amorphous Ga2O3, titanium in an interstitial position; HSE06 hybrid DFT (remark: this method failed its lab check; a learned potential made the glass); standard deviation of the (+3/+2) charge transition level above the VBM across sites: 0.45 eV; standard deviation of the (+2/+1) charge transition level above the VBM across sites: 0.21 eV; standard deviation of the (+3/+1) charge transition level above the VBM across sites: 0.20 eV
amorphous Al2MgO4, oxygen vacancy, mean value for the sites sampled; HSE06 hybrid DFT (remark: this method missed its lab check; a learned potential made the glass); E_vert(+1→+2) referenced to the valence band maximum: 1.39 eV; vertical charge transition level below the CBM, charge +1 to +2: 3.78 eV; E_vert(+1→0) referenced to the valence band maximum: 5.00 eV; vertical charge transition level below the CBM, charge +1 to 0: 0.18 eV; E_vert(0→+1) referenced to the valence band maximum: 1.57 eV; vertical charge transition level below the CBM, charge 0 to +1: 3.60 eV
amorphous Sb-Te-Si (40 at.% Te and 11 at.% Si, balance Sb); r2SCAN with HSE06's shift (remark: a learned potential made the glass); RI at 1550 nm: 4.991
amorphous (Hf0.88Te0.12)O2; r2SCAN+rVV10 (remark: a learned potential made the glass); average Hf Born effective charge Z*: 5.02 e; average O Born effective charge Z*: -2.45 e; average Te Born effective charge Z*: 4.23 e